Computed values

Compound & Space group & Case & Functional & Result \\
\hline
Rh2Ga2Ge & P-3m1, trigonal & - & r2SCAN & density of states N(E) averaged over approximately E_F ± 0.2 eV 0.462 states/eV per atom \\
NbWS4 & P1 & - & GFN1-xTB (tight binding) & density of states N(E) averaged over approximately E_F ± 0.4 eV 0.706 states/eV per atom \\
In2SeS & P2/m, monoclinic & point defect P(S), 1/8 substitution & HSE06+D3(BJ) & theoretical largest energy gap near the Fermi level 0.673 eV; theoretical electronic gap between occupied and empty levels 0.000 eV \\
In4Al2B2SbAs7 & Cm, monoclinic & - & LDA & theoretical band gap 0.00 eV \\